Calculated properties

Calculations on V_In× (site 2 of 4) in ordered In₀.₈Ga₀.₂As (space group Cm, no. 8) (periodic cell with 30 atoms) with DFT-PBEsol yield a mean outward shift of the defect site's first shell of neighbours of -0.403 Å and a largest shift of a host atom of 0.409 Å.

Calculations on the (010) surface plane of PdAuSn₈ (space group C222, no. 21) (t_film = 17.4 Å) with SevenNet-0 (machine-learned potential) yield a surface energy of 0.18 J/m2.

With PET-OMAD-S (machine-learned potential), we obtain for the (110) surface of AlTaO4 (space group I41md) (9.2 Å film) a surface energy of 1.27 J/m2.

Calculations on V_La× (6-fold site) in La₄Ti₃O₁₂ (space group R3̄, no. 148) (periodic cell with 38 atoms) with DFT-PBE yield a mean outward shift of the defect site's first shell of neighbours of 0.227 Å and a largest shift of a host atom of 0.392 Å.

Calculations on B_C (site 3 of 4) in ordered Si₂.₅Ge₀.₅C₂ (space group Cm, no. 8) (1 of 12 replaced) with DFT-PBEsol yield a density of states within about 0.4 eV of the Fermi level of 0.061 states/eV per atom.

Calculations on ordered W₀.₅Mo₀.₅Te₂ (space group P6̄m2, no. 187) with DFT-r2SCAN (remark: doubtful: it includes the strain energy of another functional's geometry) yield a formation energy of -0.21 eV/atom.

With DFT-PBE, we obtain for the (100) surface plane of TiNbO₄ (space group P4̄2₁m, no. 113) (t_film = 4.8 Å) a surface energy of 0.80 J/m2.

Calculations on Heusler Co₂MnGa with DFT-PBE (remark: doubtful) yield a spin polarisation near the Fermi level of 57.77 %.